Cd2SnSiAs4 (space group I-42m), neutral Si vacancy, 32-atom cell by r²SCAN → electronic density of states near the Fermi level (within about 0.4 eV) 0.340 states/eV per atom
η-Ti3Cu3O by r²SCAN → electronic density of states near the Fermi level (within about 0.4 eV) 0.862 states/eV per atom
tetragonal Y2Cu4GaAl3 (space group No. 115), Si atom occupying a Ga lattice site, 1 in 4 by GGA-PBEsol → electronic density of states near the Fermi level (within about 0.4 eV) 0.475 states/eV per atom
rhombohedral Zr8C3N4O (space group No. 166), Ge atom occupying a C lattice site, 1 in 6 by GGA-PBEsol → electronic density of states near the Fermi level (within about 0.4 eV) 0.289 states/eV per atom
Sc2AsSe (space group P4/mmm), neutral Ar interstitial, 32-atom cell by HSE → electronic density of states near the Fermi level (within about 0.4 eV) 0.315 states/eV per atom
Zr2Co12P7 (space group P-6), Sc substituting for Zr (18-fold site), 1 in 4 by r²SCAN → electronic density of states near the Fermi level (within about 0.4 eV) 0.428 states/eV per atom, spin polarisation near the Fermi level 13.50 %, net magnetic moment of the simulation cell (spin only) 14.31 μ_B, max. atomic spin moment m_s 1.271 μ_B
MgY2Pd3Al4 (space group P-4m2) by vdW-DF-cx → electronic density of states near the Fermi level (within about 0.4 eV) 0.592 states/eV per atom
tetragonal InAl5 (space group No. 123), neutral antisite In on the Al sublattice (site 3 of 3), 54-atom cell by r²SCAN (remark: doubtful) → electronic density of states near the Fermi level (within about 0.4 eV) 0.369 states/eV per atom